compound & symmetry & case & functional & bulk modulus [GPa] & measured \\
\hline
RuWN & #129 & - & PBEsol & 357 & - \\
HfTaC$_2$ & #123 & - & PET-OMAD-S (machine-learned potential) & 268 & - \\
Ti2Ag & I4/mmm & - & PBEsol & 125 & - \\
MoNbZrC2 & R3m & - & PBEsol & 233 & - \\
Ru$_2$IrNi & #156 & - & MACE-MPA-0 (machine-learned potential) & 289 & - \\
rock salt cesium fluoride & - & - & PBEsol & 26 & bulk modulus 25 GPa \\
TiAgCuAl & #99 & - & PBEsol & 130 & - \\
ordered Cd$_{0.5}$Mg$_{0.5}$Te & #160 & - & PBEsol & 39 & - \\
ordered Mg$_{0.5}$Hg$_{0.5}$Se & #115 & - & PBEsol & 49 & - \\
ZrIn$_3$N$_4$ & #221 & - & PBEsol & 183 & - \\
Al2PAs & R3m & - & PET-OMAD-S (machine-learned potential) & 75 & - \\
ordered In$_{0.5}$Ga$_{0.5}$N & #115 & uniaxial [001] strain of -1.2% & PBEsol & 162 & - \\
InGa2AlP4 & I-42m & - & PBEsol & 80 & - \\
NbZr$_2$CN$_2$ & #156 & - & PET-OMAD-S (machine-learned potential) & 247 & - \\
w-boron nitride & - & at 16 GPa & PBE & 429 & BN (wurtzite, P63mc) at ambient pressure: bulk modulus 400 GPa (300 K) \\
ordered In$_{0.5}$Al$_{0.5}$P & #156 & - & PBEsol & 76 & - \\
VFe$_2$In & #225 & - & PBEsol & 216 & - \\
rock salt lithium fluoride & - & - & PBEsol & 74 & bulk modulus 67.1 GPa (NaCl structure, 298 K, adiabatic) \\
RhNiAl$_2$ & #123 & - & MACE-MPA-0 (machine-learned potential) & 182 & - \\
beta1-NiZn & #123 & - & PET-OMAD-S (machine-learned potential) & 161 & - \\
RbAg$_3$Br$_4$ & #221 & - & PET-OMAD-S (machine-learned potential) & 34 & - \\
LiMgPdSn & #216 & - & PBEsol & 84 & - \\
Zr2NbB6 & R-3m & - & PET-OMAD-S (machine-learned potential) & 223 & - \\
wurtzite aluminum nitride & #186 & - & LDA & 212 & bulk modulus 205 GPa \\